Simulation summary

Within r2SCAN+rVV10, tetragonal P42/nmc ZrO2 with Sc substituting 12.5% of the cation sites and charge-compensating vacancies on 3.12% of the O sites (polar-phase (001) in-plane lattice, ε∥ = 0%, this phase in its lowest-energy epitaxial orientation, single quasirandom Zr28Sc4O62 supercell) is found to have an effective coordination number around Sc of 5.8, a mean interatomic distance from Sc to its bonded neighbors of 2.132 Å, an effective coordination number around Zr of 6.6, a mean interatomic distance from Zr to its bonded neighbors of 2.152 Å, an effective coordination number around O of 3.4 and a mean interatomic distance from O to its bonded neighbors of 2.150 Å.